DFT results

Compound & Space group & Case & Method & Remark & Result \\
\hline
Sn4PtSe10 & P-3m1, no. 164 & neutral native Se interstitial, 45-atom simulation cell & rVV10 & doubtful: the cells may differ in a second way, such as a distortion that only some of them made, so their differences needn't come from the stated change & density of states within about 0.4 eV of the Fermi level 0.255 states/eV per atom \\
Ba4Ga6Al8SiGe & I-42m, no. 121 & - & DFT-PBEsol & doubtful & density of states within about 0.4 eV of the Fermi level 0.238 states/eV per atom \\
Ga2Al4N5P & P3m1, no. 156 & neutral native N interstitial, 36-atom simulation cell & rSCAN & - & density of states within about 0.4 eV of the Fermi level 0.077 states/eV per atom \\
Hf2Ti2BiSb & I4mm, no. 107 & Ga-for-Sb substitution, 1/5 substitution & r2SCAN+D3(BJ)-ATM+SOC & - & density of states within about 0.4 eV of the Fermi level 0.657 states/eV per atom \\
Pd2SnSe3 & P-3, no. 147 & neutral native Pd interstitial, 36-atom simulation cell & DFT-PBEsol & - & density of states within about 0.4 eV of the Fermi level 0.482 states/eV per atom \\
Ag9ZnIn2 & P4/mmm & neutral In vacancy, 24-atom cell & DFT-PBEsol & - & density of states within about 0.4 eV of the Fermi level 0.287 states/eV per atom \\
HfTi5N5 & C2/m, no. 12 & - & DFT-r2SCAN & - & density of states within about 0.4 eV of the Fermi level 0.465 states/eV per atom \\
CrAl3 & I4/mmm, no. 139 & Mn-for-Cr substitution, 1/8 substitution & DFT-PBEsol & - & density of states within about 0.4 eV of the Fermi level 0.381 states/eV per atom; spin polarisation near the Fermi level -7.73 %; net spin moment of the cell 0.182 μB; largest spin moment on one atom 2.166 μB \\